Simulation summary

| Formula | System | Theory | Remark | Result |
|---|---|---|---|---|
| bare Si(100), with buckled dimers (p(2×2)) | reaction ZrCl4 → ZrCl3* + Cl* (dissociative adsorption), 1.18 nm² cell | rev-vdW-DF2//r²SCAN+rVV10 | not checked against measurements | adsorption energy before reaction (negative if bound) -1.57 eV; reaction energy (from the separated reactants to the product) -1.56 eV; reaction energy (from the separated reactants to the product, at the best site found) -2.15 eV |
| amorphous SiO2 with 4.1 OH per nm² | etch step (*O)SiF3 + HBr(g) → *OH + SiBrF3(g) (HBr breaking the last Si-O back bond; once the site has reacted with 2 HF), at the Si that starts bonded to F at 1.56, F at 1.57, F at 1.57 and O at 1.60 Å, whose 1.60 Å bond breaks, 1.45 nm² cell | HSE06-D3(BJ)//r²SCAN+rVV10 with a ωB97M-V cluster correction | not checked against measurements; one patch of a glass that a learned potential made; one site of one small amorphous model; the surface is metastable, as it has a lower form | adsorption energy before reaction (negative if bound) -0.40 eV; reaction energy (from the separated reactants to the separated products) 0.60 eV; reaction energy (from the separated reactants to the adsorbed products, before desorption) 0.15 eV |